rhombohedral Sc2MoS in R-3m by PBEsol -> lowest optical phonon at the zone centre (negative if imaginary) -54.99 cm⁻¹
monoclinic La2W2C3 in C2/m by SevenNet-l3i5 (machine-learned potential) -> lowest optical phonon at the zone centre (negative if imaginary) 93.24 cm⁻¹
CoPt2Ni3Si6 in P4mm by MACE-MPA-0 (machine-learned potential) -> lowest optical phonon at the zone centre (negative if imaginary) 66.70 cm⁻¹
monoclinic Al5InNP3As2 in Pm by PBEsol -> lowest optical phonon at the zone centre (negative if imaginary) 58.14 cm⁻¹
tetragonal YFeIn5 in P4/mmm by PET-OMat-S (machine-learned potential) (remark: not the ground state) -> lowest optical phonon at the zone centre (negative if imaginary) 64.18 cm⁻¹
tetragonal Ge4SSe3 in P4/mmm by PET-OMAD-S (machine-learned potential) -> lowest optical phonon at the zone centre (negative if imaginary) -110.9 cm⁻¹
monoclinic Hg3Zn3Se4Te2 in Cm by Stillinger-Weber (force field) -> lowest optical phonon at the zone centre (negative if imaginary) 48.99 cm⁻¹
triclinic K2H4CoS2O10 in P-1 by MACE-MPA-0 (machine-learned potential) -> lowest optical phonon at the zone centre (negative if imaginary) 61.19 cm⁻¹
ScAuAg in P4/mmm by PBEsol -> lowest optical phonon at the zone centre (negative if imaginary) 73.35 cm⁻¹
tetragonal PtPd2Al in P4/mmm by PBEsol -> lowest optical phonon at the zone centre (negative if imaginary) 113.5 cm⁻¹
orthorhombic BaPbSnO4 in Cmc2_1 by SevenNet-0 (machine-learned potential) -> lowest optical phonon at the zone centre (negative if imaginary) -100.8 cm⁻¹
CrIrTe in Cmcm by rVV10 -> lowest optical phonon at the zone centre (negative if imaginary) 68.28 cm⁻¹, reflectance at 589 nm 57.27 %, refractive index at 589 nm 4.626, extinction coefficient at 589 nm 3.413, refractive index at 193 nm 1.404, extinction coefficient at 193 nm 2.029